r²SCAN+rVV10 run on monoclinic TcO3F (space group P21/c) finished: calculated Kane energy of the transition across the least direct gap = 0.14 eV
r²SCAN+rVV10 run on KBaGeP2 (space group Fmmm) finished: calculated Kane energy of the transition across the least direct gap = 0.25 eV
r²SCAN+rVV10 run on 3R-InSe finished: calculated Kane energy of the transition across the least direct gap = 3.09 eV, calculated height of the onset of absorption above the band gap = 0.23 eV
r²SCAN+rVV10 run on rhombohedral lead titanium oxide PbTiO3 (space group R3m), gap: HSE06, wavelength: 589, thickness: 500 finished: calculated Kane energy of the transition across the least direct gap = 0.18 eV